At the PBE0-D3(BJ) level, the gas-phase reaction Mo(cod)(CO)4 → Mo(CO)4 + cod (cod: 1,5-cyclooctadiene) (remark: not checked against measurements) shows a BDE at 298 K of 224.6 kJ/mol and a molar reaction entropy Δ_rS_m at 298 K and 1 bar of 209 J/(mol K).
At the CCSD(T)//PBE0-D3(BJ) level, the gas-phase reaction Se(SiMe3)2 → Se(SiMe3) + SiMe3 shows a BDE at 298 K of 349.3 kJ/mol.
According to CCSD(T)//PBE0-D3(BJ), the gas-phase reaction S(NEt2)2 → S(NEt2) + NEt2 (remark: not checked against measurements) has a BDE at 298 K of 196.1 kJ/mol.
According to r²SCAN-D4//PBE0-D3(BJ), the gas-phase reaction Ca(NH2)2 → Ca(NH2) + NH2 (remark: not checked against measurements) has a BDE at 298 K of 307.5 kJ/mol.
At the r²SCAN-D4//PBE0-D3(BJ) level, the gas-phase reaction TiMe(OMe)3 → TiMe(OMe)2 + OMe (remark: not checked against measurements) shows a BDE at 298 K of 423.8 kJ/mol.
According to ωB97M-V//PBE0-D3(BJ), the gas-phase reaction Sc(hfac)3 → Sc(hfac)2 + hfac (hfac: hexafluoroacetylacetonato) (remark: not checked against measurements; the functionals disagree widely) has a BDE at 298 K of 474.4 kJ/mol, a reaction Gibbs free energy at 298 K and 1 bar of 409 kJ/mol, a reaction Gibbs free energy at 500 K and 1 bar of 362 kJ/mol and a reaction Gibbs free energy at 700 K and 1 bar of 315 kJ/mol.
According to ωB97M(2)//PBE0-D3(BJ), the gas-phase reaction Ta(nBu)Cl4 → TaCl4 + nBu has a BDE at 298 K of 226.6 kJ/mol.
At the ωB97M-V//PBE0-D3(BJ) level, the gas-phase reaction SiCl4(AsH3) → SiCl4 + AsH3 (remark: not checked against measurements; a ligand is only loosely held) shows a BDE at 298 K of 3.1 kJ/mol, a reaction Gibbs free energy at 298 K and 1 bar of -23 kJ/mol, a reaction Gibbs free energy at 500 K and 1 bar of -44 kJ/mol and a reaction Gibbs free energy at 700 K and 1 bar of -67 kJ/mol.